Calculated properties

When RbFeO6I in P312, #149 (P = 5 GPa) is calculated with HLE17, the largest atomic spin magnetic moment is 1.962 μ_B. When C10H10FeN4O10 in P-1, #2 is calculated with DFT-HSE06, the largest atomic spin magnetic moment is 3.607 μ_B.